First-principles data

Task: estimate the HSE06+BSE result for KLaTi2O6 (C2/m) (+2% uniaxial strain along [010]) (remark: doubtful).
Answer: binding energy of the lowest direct exciton 1.310 eV, energy of the lowest bright exciton 3.914 eV and refractive index at 589 nm with excitons 1.976

Task: estimate the DFT-r2SCAN result for Mn$_{2}$CoZn (P4mm, no. 99) ((100)-plane biaxial strain: -1.5%).
Answer: volume 13.3 Å³ per atom

Q: What does DFT-r2SCAN give for BaTiTa$_{2}$O$_{8}$ (P$\bar{3}$m1, no. 164)?
A: The calculated band gap is 3.42 eV.

Task: estimate the BEEF-vdW result for HfPtNi$_{2}$ (P4/mmm, no. 123).
Answer: energy of formation -0.73 eV per atom

Task: estimate the PET-MAD-S 1.6 (machine-learned potential) result for KCaYF6 (P-6).
Answer: lowest optical phonon at the zone centre (negative if imaginary) 66.88 cm⁻¹

Q: What does DFT-PBEsol give for TaWGeSi$_{3}$ (P4mm, no. 99) (remark: without LO-TO splitting)?
A: The top optical phonon is 387 cm⁻¹.

Q: What does DFT-PBEsol give for Cu$_{2}$In$_{4}$BiSbTe$_{4}$ (C222, no. 21)?
A: The volume is 31.8 Å³ per atom.

Q: What does PBEsol+DMFT give for CdI2-type vanadium ditelluride ((0001)-plane biaxial strain: -3%)?
A: The largest lasting moment of a d shell in the paramagnet is 0.945 μB, the largest instantaneous moment of a d shell is 2.118 μB and the mass enhancement of the quasiparticles is 1.912.

Task: estimate the DFT-r2SCAN result for SrCa4O5 (C2/m) (+0.8% biaxial strain in the (001) plane).
Answer: energy relative to the unstrained cell 1.343 meV/atom and mean in-plane stress, positive in tension 1.829 GPa

Task: estimate the DFT-PBEsol result for AuCd$_{2}$Ga (R3m, no. 160).
Answer: energy of formation -0.02 eV per atom

Q: What does PET-OMat-S (machine-learned potential) give for SrRh3Sn2 (P6mm)?
A: The elastic constant C44 is 60.56 GPa, the Poisson's ratio (Hill average) is 0.278, the longitudinal speed of sound in a polycrystal is 4.620 km/s, the transverse speed of sound in a polycrystal is 2.560 km/s and the elastic Debye temperature is 308.0 K.

Q: What does DFT-PBEsol give for MoRh2Al3 (P4/mmm)?
A: The bulk modulus is 200 GPa.